## anatase cell of 8 TiO2 units with 1 La and 1 Ta occupying Ti positions, relaxed to zero stress, lowest-energy configuration sampled, SG P1, axes as in ideal anatase, a ≤ b
PBEsol on r2SCAN+rVV10 geometries results
remark: not checked against measurements
mean Born effective charge of Ti along a: 6.06 e
mean Born effective charge of Ti along b: 6.10 e
mean Born effective charge of Ti along c: 5.18 e
mean Born effective charge of La along a: 3.86 e
mean Born effective charge of La along b: 4.40 e
mean Born effective charge of La along c: 4.86 e

## adsorbed O atom on the bare (111) surface of gold, areal density of adsorbates: 0.86 nm⁻²
RPBE results
remark: the same calculation in r2SCAN+rVV10 missed its lab check; the real surface's reconstruction is left out
adsorption energy (negative if bound): -2.84 eV
adsorption energy (against half a free O2 molecule): 0.06 eV